DFT results

HSE06+BSE gives strontium borophosphate (space group P3$_2$21, no. 154) (lattice parameters set to BaBPO$_5$ values) a reflectivity at 589 nm of 6.637 % and a RI at 589 nm of 1.694.
DFT-r2SCAN predicts that Al$_4$Cu$_4$La$_3$ (space group I-43m, no. 217) has a reflectivity at 589 nm of 59.36 %, a RI at 589 nm of 3.412, an absorption index k at 589 nm of 3.757, a RI at 193 nm of 0.927 and an absorption index k at 193 nm of 1.954.
DFT-PBEsol predicts that Hf$_3$WS$_4$Se$_4$ (space group R3m, no. 160) has a reflectivity at 589 nm of 36.81 %, a RI at 589 nm of 3.117, an absorption index k at 589 nm of 1.668, a RI at 193 nm of 2.214 and an absorption index k at 193 nm of 1.934.
HSE06+BSE gives GaY$_3$O$_6$ (space group Cmc2$_1$, no. 36) a reflectivity at 589 nm of 11.89 % and a RI at 589 nm of 2.053.
G0W0+BSE predicts that 8H-carborundum (sheared by +5.4% between the [11-20] and [1-100] axes) has a reflectivity at 589 nm of 21.19 % and a RI at 589 nm of 2.706. In experiments on unstrained SiC (β (cubic)), the refractive index is 2.63 (at 671 nm, approximate).
DFT-r2SCAN predicts that CrLa$_2$MgO$_6$ (space group R-3, no. 148) (biaxial ε$_∥$ = -1.6%, (0001) plane) has a reflectivity at 589 nm of 15.50 %, a RI at 589 nm of 2.276, an absorption index k at 589 nm of 0.206, a RI at 193 nm of 2.409 and an absorption index k at 193 nm of 1.262.
DFT-PBEsol gives CoRh$_2$Mo (space group Cmcm, no. 63) a reflectivity at 589 nm of 68.10 %, a RI at 589 nm of 5.192, an absorption index k at 589 nm of 5.174, a RI at 193 nm of 0.918 and an absorption index k at 193 nm of 2.564.
DFT-r2SCAN gives MnSc$_2$TeO$_8$ (space group Cmmm, no. 65) (ferromagnetic configuration) (remark: doubtful: two programs disagree under PBEsol) a reflectivity at 589 nm of 19.71 % and an absorption index k at 193 nm of 1.162.
DFT-r2SCAN gives V2Ga (space group Cmcm) (remark: doubtful: the cells may differ in a second way, such as a distortion that only some of them made, so their differences needn't come from the stated change) a reflectivity at 589 nm of 56.04 %, a RI at 589 nm of 4.030, a RI at 193 nm of 1.905 and an absorption index k at 193 nm of 2.432.
DFT-PBEsol gives GaNiCr$_4$C$_2$ (space group P-6m2, no. 187) a reflectivity at 589 nm of 59.57 %, a RI at 589 nm of 3.363, a RI at 193 nm of 1.648 and an absorption index k at 193 nm of 2.872.
DFT-PBEsol gives CuYO$_3$ (space group R-3c, no. 167) (remark: doubtful: two programs disagree under PBEsol) a reflectivity at 589 nm of 34.69 % and an absorption index k at 589 nm of 1.799.
DFT-PBEsol predicts that CaAuAs (space group P-6m2) (+2.4% uniaxial strain along [1-100]) has a reflectivity at 589 nm of 46.64 %, a RI at 589 nm of 3.691, an absorption index k at 589 nm of 2.380, a RI at 193 nm of 1.624 and an absorption index k at 193 nm of 1.843.